Calculated properties

Q: What does vdW-DF2 give for NH adsorbed on bare Mo(110) (coverage 0.89 per nm², intact)?
A: The shortest N-Mo bond length between adsorbate and surface is 2.14 angstrom.